DFT results

Calculations on an O atom (bonded to 2 In, 1 Ga and 1 Zn; 3.81 Å from the defect) at interstitial H (charge +1; as a hydroxyl; nearest metals Ga at 2.4 Å, Zn at 2.4 Å, Ga at 2.9 Å, Zn at 3.0 Å and In at 3.3 Å) in amorphous In-Ga-Zn oxide (In:Ga:Zn = 2:1:2) with LAK on r2SCAN geometries (remark: such values missed their lab check; a learned potential made the glass) yield a C_Q (e²qQ/h) of ¹⁷O of 2.74 MHz. Calculations on an O atom (bonded to 2 In and 1 Ga; 3.97 Å from the defect) at interstitial H (charge -1; as a hydroxyl; nearest metals Ga at 2.3 Å, Ga at 2.5 Å, In at 2.6 Å, Ga at 2.6 Å and In at 2.9 Å) in amorphous indium-gallium oxide (1:1 In:Ga) with r²SCAN (remark: such values missed their lab check; a learned potential made the glass; metals trap two of the electrons, and in HSE06 such forms are almost never as stable as charge +1; includes a lasting rearrangement of the glass) yield a C_Q (e²qQ/h) of ¹⁷O of 7.08 MHz and an EFG tensor asymmetry of 0.27. Calculations on an O atom (bonded to 4 In; 2.70 Å from the defect) at an O vacancy (charge 0; the missing O was bonded to 4 In; nearest metals In at 1.8 Å, In at 2.1 Å, In at 2.2 Å, In at 2.8 Å and In at 3.5 Å) in amorphous InGaZnO_x (In/Ga/Zn molar ratio 4/1/1) with HSE06 on r2SCAN geometries (remark: such values missed their lab check; a learned potential made the glass; includes a lasting rearrangement of the glass) yield a C_Q (e²qQ/h) of ¹⁷O of -2.03 MHz. Calculations on an O atom (bonded to 4 In; 3.54 Å from the defect) at interstitial H (charge +1; as a hydroxyl; nearest metals Zn at 2.5 Å, In at 2.7 Å, In at 2.8 Å, In at 2.8 Å and In at 3.4 Å) in amorphous InGaZnO_x (In/Ga/Zn molar ratio 10/1/1) with r²SCAN (remark: such values missed their lab check; a learned potential made the glass) yield a C_Q (e²qQ/h) of ¹⁷O of 1.58 MHz and an EFG tensor asymmetry of 0.89. Calculations on an O atom (bonded to 2 Ga and 1 Zn; 3.13 Å from the defect) at interstitial H (charge -1; as H on metal; nearest metals Zn at 1.6 Å, Zn at 1.7 Å, Ga at 2.8 Å, Ga at 3.3 Å and Zn at 3.4 Å) in amorphous gallium-zinc oxide (1:1 Ga:Zn) with r²SCAN (remark: such values missed their lab check; a learned potential made the glass; usually not the lowest form at this charge; includes a lasting rearrangement of the glass) yield a C_Q (e²qQ/h) of ¹⁷O of 5.07 MHz and an EFG tensor asymmetry of 0.34. Calculations on an O atom (bonded to 1 In and 3 Zn; 3.52 Å from the defect) at an O vacancy with one H 4.1 Å away (charge -1; as H on metal; the missing O was bonded to 1 In and 3 Zn; the metals nearest to the vacant site are In at 1.4 Å, Zn at 1.8 Å, Zn at 2.1 Å, Zn at 2.7 Å and Zn at 3.3 Å) in amorphous indium-zinc oxide (1:3 In:Zn) with LAK on r2SCAN geometries (remark: such values missed their lab check; a learned potential made the glass; it may ionize in a larger cell; metals trap two of the electrons, and in HSE06 such forms are almost never as stable as charge +1; the sign means little, as η is near 1) yield a C_Q (e²qQ/h) of ¹⁷O of -2.12 MHz. Calculations on an O atom (bonded to 1 In, 1 Ga and 1 Zn; 3.61 Å from the defect) at an O vacancy (charge +2; the missing O was bonded to 4 Zn; nearest metals Zn at 1.9 Å, Zn at 2.2 Å, Zn at 2.4 Å, Zn at 2.7 Å and Zn at 2.9 Å) in amorphous InGaZnO_x (In/Ga/Zn molar ratio 1/1/2) with LAK on r2SCAN geometries (remark: such values missed their lab check; a learned potential made the glass) yield a C_Q (e²qQ/h) of ¹⁷O of 5.47 MHz. Calculations on an O atom (bonded to 3 In and 1 Ga at 1.98 to 2.47 Å) in amorphous InGaZnO_x (In/Ga/Zn molar ratio 3/1/1) (defect-free, quenched sample 7) with r2SCAN with semicore states (remark: such values missed their lab check; a learned potential made the glass; the sign means little, as η is near 1) yield a C_Q (e²qQ/h) of ¹⁷O of 2.06 MHz.